La2MgNiO6 [R-3] by r2SCAN+U -> maximum polar LO phonon wavenumber 699 cm-1
Mn2Au [I4/mmm] by DFT (r2SCAN) -> maximum phonon frequency 230 cm-1, ⟨ωph⟩ 150 cm-1, Debye temperature ΘD based on the mean phonon frequency ⟨ω⟩ 288 K, widest gap in the phonon density of states 36 cm-1, zero-point energy (ZPE) 27.9 meV atom⁻¹, constant-volume specific heat (Cv, 298 K) 0.232 kJ/(kg K)
Zn3Mn9O16 [P-4m2] by r2SCAN+U and HSE06 (remark: signs depend on the cell's orientation) -> piezoelectric constant e15 0.08 C m⁻², piezoelectric constant e31 0.05 C m⁻²
MgCdSn2P4 [I-4] by r2SCAN+rVV10 -> constant-volume specific heat (Cv, 298 K) 0.358 kJ/(kg K)
K2PbO3 [Cmc21] by DFT (r2SCAN) -> longitudinal piezoelectric e constant maximised over direction 0.43 C m⁻², piezoelectric coefficient d33 maximized over crystal orientation 16.5 pC/N, maximum shear piezoelectric coefficient d 29.4 pC/N, absolute value of the hydrostatic piezoelectric charge coefficient 2.0 pC/N, longitudinal piezoelectric g constant maximised over direction 199 mV m/N, max. thickness-mode k² 3.6 %
hexagonal delafossite CuScO2, electrons in the conduction band by r2SCAN + SOC -> S (300 K, doping 1e+18 cm⁻³) -599 μV K⁻¹, S (300 K, doping 1e+19 cm⁻³) -402 μV K⁻¹, S (300 K, doping 1e+20 cm⁻³) -215 μV K⁻¹, S (300 K, doping 1e+21 cm⁻³) -93 μV K⁻¹
alpha-BeCl2 [Ibam], electrons by HSE06 + SOC -> highest power factor normalised by the relaxation time at 300 K 7.0 ×10¹⁰ W/(m K² s), highest power factor normalised by the relaxation time at 600 K 22 ×10¹⁰ W/(m K² s), highest power factor normalised by the relaxation time at 900 K 42 ×10¹⁰ W/(m K² s)
Ca2TaWN5 [Cmc21] by DFT (r2SCAN) -> maximum thickness-shear electromechanical coupling coefficient k² 4.0 %, thin-film piezo coefficient e31f (max.) 0.89 C m⁻², max. energy harvesting FoM 5.3 GPa